Calculated properties

Within LAK, 1T-nickel ditelluride (No. 164) (DFT-r2SCAN optimised crystal structure) (remark: without dispersion, so weakly bound layers or chains may lie too far apart) is found to have a mean Fermi velocity of 6.64 ×10⁵ m/s.
Within RPBE//rev-vdW-DF2, the reaction cod* + O* → cyclo[CCH2CH2CHCHCH2CH2CH]* + OH* on Rh(211) (cod: 1,5-cyclooctadiene) (remark: not checked against measurements) is found to have a reaction energy (each species adsorbed separately) of -0.12 eV.
the aqueous deprotonation step [WO2(C2H4NO2)(OH)2]⁻ → [WO3(C2H4NO2)(OH)]²⁻ + H⁺ (ligand, in any protonation state: glycinate) was studied in r²SCAN-D4/SMD//B3LYP-D4 with 12 explicit outer waters (remark: the same calculation in ωB97M-V/SMD missed its lab check; the method's mean absolute error on like measurements is 2.6 log units), where its pKa at 25 °C equals 6.3.
EtOH adsorbed on fluorinated α-Al2O3(0001), with 15.3 bridging F per nm² (molecularly adsorbed at 0.73 per nm²) was studied in rev-vdW-DF2//r²SCAN+rVV10 (remark: not checked against measurements), where its adsorption energy (negative if bound) equals -0.23 eV.
Within rev-vdW-DF2, the reaction N2H4* → 2 NH2* on Ru(0001) precovered with 1.9 (EtCp) per nm² (in-plane cell area 1.59 nm²) (remark: not checked against measurements) is found to have a reaction energy (each species adsorbed separately) of -1.83 eV.
the reaction Ti(N(CH3)2)2Cl2(g) + 3 SiH4(g) → TiSi2(s) + 2 CH3NCH2(g) + SiCl2(g) + 7 H2(g) was studied in RPBE//rev-vdW-DF2 (remark: this method missed its lab check, putting depositions too far uphill), where its electronic reaction energy equals 3.95 eV, its reaction free energy with each gas at 1 bar (200 °C) equals -0.09 eV, its reaction free energy with each gas at 1 bar (300 °C) equals -0.81 eV and its reaction free energy with each gas at 1 bar (400 °C) equals -1.54 eV.
the hcp Ru(0001) / D022 Al3Hf(112) junction (listed from the bottom up, matched at 14:3 surface cells, strained by up to 2.9%, each crystal's close-packed rows turned from the last one's by 25°) was studied in RPBE (remark: the same calculation in r2SCAN missed its lab check; an idealized interface), where its work of adhesion (between the lower Ru and the upper Al3Hf) equals 3.44 J/m².
acetone adsorbed on α-cristobalite SiO2(101) with 2.4 OSiMe3 and 2.4 OH per nm² (molecularly adsorbed at 0.61 per nm²) was studied in r²SCAN+rVV10 (remark: not checked against measurements; distant slab atoms move, so it may depend on the cell's size; one of several forms of this termination; at best metastable, as a reacted form is lower in r2SCAN+rVV10), where its adsorption energy (negative if bound) equals -0.68 eV.
Within r²SCAN on r²SCAN+rVV10 geometries, intact adsorbed CO on bare, unpassivated amorphous InGaZnO4 (surface coverage 0.86 nm⁻²) (remark: one small patch, and a learned potential made the glass; a bond of the surface opens) is found to have a shift of the vacuum level by the adsorbate (relative to the adsorbate-free surface) of 0.52 eV.
The O vacancy (V_O) in m-hafnium dioxide (O sublattice position coordinated by 4 Hf atoms, mean separation 2.20 Å, total spin magnetization 1 μB (charge state -1), 2 μB (charge state -2)) was studied in HISS + one-dimensional multiphonon theory with HSE06 coupling (remark: the spin is unsure; such values missed their lab check badly, and real capture can be far faster), where its direct multiphonon capture cross-section at 300 K (electron capture at charge -1) equals 1.2e-17 cm².
an O vacancy near the interface of HfO2/SiO2 on Si(110) (4.8 Å into the amorphous HfO2 from interface 2, the first interface of SiO2 with HfO2, at a site bonded to 3 Hf) was studied in r2SCAN (remark: one site in one model; one charge is only metastable; not converged with the cell's size; a lower structure may be missing; the same calculation in HSE06 missed its lab check), where its transition level above valence band of Si (+2/+1) equals 0.88 eV.
a Ga dangling bond back-bonded to three N atoms near the interface of Si3N4 on the polar faces of GaN (0.6 Å into the GaN from interface 1, the Ga face, (0001), of GaN against Si3N4, total charge 0, reaction: Ga• + H2 → Ga-H + H) was studied in RPBE (remark: one path at one site in one model; a route with other bond changes is lower; the released atom ends up bonded, not free; an end point may not be fully relaxed; not checked against measurements), where its reverse barrier equals 0.28 eV.